Calculated properties

LaPdAgSn$_{2}$ (#129) was studied in MACE-MPA-0 (machine-learned potential), where its formation energy equals -0.67 eV atom⁻¹.
ThAsS (#129) was studied in r2SCAN, where its formation energy equals -1.78 eV atom⁻¹.
Within r2SCAN, Mo$_{2}$Rh$_{2}$Pt$_{5}$ (#12) is found to have a formation energy of -0.28 eV atom⁻¹.
Within mBEEF, A15 Ta$_{3}$Pt is found to have a formation energy of -0.49 eV atom⁻¹.
Within HSE06, K$_{3}$OBr (#127) is found to have a formation energy of -1.37 eV atom⁻¹.
Within MS-PBEl, a 2D form of Sn$_{3}$PtS$_{8}$ (#10) (1L) (remark: doubtful: it includes the strain energy of another functional's geometry) is found to have a formation energy of -0.37 eV atom⁻¹.
half-Heusler TiIrAs (F-43m) was studied in MACE-MPA-0 (machine-learned potential), where its formation energy equals -0.73 eV atom⁻¹.
Within PET-OMAD-S (machine-learned potential), Ca$_{3}$Cu$_{7}$ZnAg (#166) is found to have a formation energy of -0.13 eV atom⁻¹.
Ca$_{6}$AgGa$_{5}$ (#65) was studied in HSE06 (remark: doubtful: it includes the strain energy of another functional's geometry), where its formation energy equals -0.37 eV atom⁻¹.
TaNbSn (#107) was studied in PBEsol, where its formation energy equals -0.13 eV atom⁻¹.
Mo$_{3}$Te$_{2}$Se$_{4}$ (#8) was studied in rev-vdW-DF2, where its formation energy equals -0.52 eV atom⁻¹.
Within PBEsol, indium tantalate (#12) is found to have a formation energy of -2.40 eV atom⁻¹.
Within TPSS, Ca$_{2}$NbN$_{3}$ (#15) is found to have a formation energy of -1.21 eV atom⁻¹.
Ta$_{5}$NbC$_{3}$Se$_{6}$ (#8) was studied in r2SCAN-L (remark: doubtful: it includes the strain energy of another functional's geometry), where its formation energy equals -0.86 eV atom⁻¹.
Within HSE06, Ba$_{2}$AlGa$_{3}$O$_{8}$ (#143) is found to have a formation energy of -2.51 eV atom⁻¹.
CdMg$_{4}$ZnO$_{6}$ (#8) was studied in LDA (remark: doubtful: it includes the strain energy of another functional's geometry), where its formation energy equals -2.26 eV atom⁻¹.